r²SCAN predicts that CdPrSbO (space group P4/nmm, #129) has an enthalpy of formation of -1.80 eV per atom. r²SCAN predicts that ullmannite-type PdSbSe has an enthalpy of formation of -0.44 eV per atom.